{"compound": "Sr2CaGa8", "space_group": "Immm", "system": "(107) surface", "method": "r2SCAN", "workfunction [eV]": 3.71}
{"compound": "orthorhombic NbP2", "space_group": "No. 36", "method": "r2SCAN", "calculated density [g/cm3]": 5.28, "signed distance to the hull of all other phases (positive above) [meV atom⁻¹]": 62, "cohesive energy Ec [eV atom⁻¹]": 5.11, "D(EF) [per eV per atom]": 0.57, "expt.": "NbP2 (C2/m): density = 5.392 g/cm³ (X-ray)"}
{"compound": "trigonal Ir3Si2", "space_group": "No. 164", "method": "isotropic Eliashberg theory in r2SCAN", "superconducting transition temperature from isotropic Eliashberg theory [K]": 0.0}
{"compound": "tetragonal MgGaAlO4", "space_group": "No. 91", "method": "HSE06", "calculated minimum direct band gap [eV]": 5.87, "calculated band gap in the presence of spin-orbit coupling [eV]": 5.87}
{"compound": "monoclinic BiVO3", "space_group": "No. 14", "method": "r2SCAN+U", "heat of formation [eV atom⁻¹]": -1.93}
{"compound": "orthorhombic VWO4", "space_group": "No. 30", "method": "r2SCAN+U", "cell volume per atom [A^3/atom]": 10.8}
{"compound": "hexagonal Hf3Ti2PbB8", "space_group": "No. 187", "method": "r2SCAN", "ρ(300 K) for 8 nm × 8 nm wire from r2SCAN [micro-ohm cm]": 27.7}
{"compound": "tetragonal ZrNbN", "space_group": "No. 129", "method": "r2SCAN", "heat of formation [eV atom⁻¹]": -1.28}